DFT-r2SCAN run on Sc₆InAs₂Te₃ [C2/m] finished: nearest neighbours (Sc–As) = 2.70 Å, nearest neighbours (Sc–In) = 2.86 Å, nearest neighbours (Sc–Te) = 2.90 Å
DFT-r2SCAN run on CsRb₃Hg₂Pb₂ [Pm] finished: nearest neighbours (Hg–Pb) = 2.86 Å, nearest neighbours (Rb–Hg) = 3.88 Å, nearest neighbours (Rb–Pb) = 3.89 Å, nearest neighbours (Cs–Rb) = 3.93 Å
r²SCAN+rVV10 run on Tl₂GaSnSe₄ [C2] finished: nearest neighbours (Ga–Se) = 2.42 Å, nearest neighbours (Sn–Se) = 2.67 Å, nearest neighbours (Tl–Se) = 2.91 Å
DFT-r2SCAN run on Co₂Pd₉Pt [P4/mmm] finished: nearest neighbours (Co–Pd) = 2.70 Å, nearest neighbours (Pd–Pd) = 2.71 Å, nearest neighbours (Pd–Pt) = 2.73 Å
DFT-r2SCAN run on CaScPuO₆ [P3̄1c] finished: nearest neighbours (Pu–O) = 2.00 Å, nearest neighbours (Sc–O) = 2.11 Å, nearest neighbours (Ca–O) = 2.40 Å
DFT-r2SCAN run on ScTaRu₂ [P4/mmm] finished: nearest neighbours (Sc–Ru) = 2.74 Å, nearest neighbours (Ta–Ru) = 2.74 Å
DFT-r2SCAN run on Ba4MgRe2O12 [R3m] finished: nearest neighbours (Re–O) = 1.81 Å, nearest neighbours (Mg–O) = 2.03 Å, nearest neighbours (Ba–O) = 2.80 Å
DFT-r2SCAN run on NbCr2B4 [Immm] finished: nearest neighbours (B–B) = 1.78 Å, nearest neighbours (Cr–B) = 2.20 Å, nearest neighbours (Nb–B) = 2.38 Å
DFT-r2SCAN run on Ag₄OF [P2/m] finished: nearest neighbours (Ag–O) = 2.34 Å, nearest neighbours (Ag–F) = 2.40 Å
DFT-r2SCAN run on Ni₄AuGa₃ [P4/mmm] finished: nearest neighbours (Ni–Ga) = 2.45 Å, nearest neighbours (Ni–Au) = 2.63 Å
DFT-r2SCAN run on tricopper silicide [C2/m] finished: nearest neighbours (Cu–Si) = 2.48 Å, nearest neighbours (Cu–Cu) = 2.51 Å
r²SCAN+U run on Cu₆AmO₈Cl [Fm3̄m] finished: nearest neighbours (Cu–O) = 1.93 Å, nearest neighbours (Am–O) = 2.30 Å, nearest neighbours (Cu–Cl) = 3.28 Å